First-principles data

formula & symmetry & case & functional & remark & result \\
\hline
tetragonal Co2 Si1 Zn1 & P4/mmm & - & PBEsol+DMFT & - & largest long-lived d-shell local moment in the paramagnetic state 0.163 μB; largest instantaneous d-electron local moment 1.311 μB; ratio of the quasiparticle effective mass to the band mass 1.430 \\
Ta2Nb9 & C2/m & neutral Nb vacancy (site 3 of 5), 33-atom cell & r²SCAN+rVV10 & - & density of states within about 0.4 eV of the Fermi energy 1.286 states/eV per atom \\
MgB2C2 & Pnnm & (001) surface, 8.3 Å film & DFT-PBEsol & - & IP 5.14 eV \\
monoclinic ordered AlP0.125As0.375Sb0.5 & C2 & neutral interstitial F, 32-atom cell, from the pure elements & LAK & doubtful: it includes the strain energy of another functional's geometry & defect formation energy -2.82 eV \\
Co2In3 & P-3m1 & neutral In interstitial, 30-atom cell, In-rich & DFT-PBEsol & - & defect formation energy 1.64 eV \\
tetragonal Hf2 Ni1 Ta1 & P4/mmm & (1 1 0) slab, 8.8 Å film & DFT-HSE06 & doubtful: it includes the strain energy of another functional's geometry & surface energy 1.92 J/m^2 \\
rock-salt scandium monosulfide & Fm-3m & substitutional Na on the Sc site, 1 in 16 & r²SCAN+rVV10 & - & ΔE_sub 0.47 eV \\
Ag3CuAl3 & I4mm & Pb substituting for Ag (next to 4 Ag, 5 Al and 4 Cu), 1 in 15 & r²SCAN+rVV10 & - & density of states within about 0.4 eV of the Fermi energy 0.315 states/eV per atom \\